compound & symmetry & case & theory & lowest optical phonon frequency at Γ (imaginary shown as negative) [cm⁻¹] & direction-averaged optical dielectric constant & directionally averaged long-wavelength refractive index & linear birefringence (e-ray index minus o-ray index) \\
\hline
AgAlSnS4 & I-4, No. 82 & +1.6% biaxial strain parallel to (001) & DFT (PBEsol) & 57.24 & 6.799 & 2.607 & -0.072 \\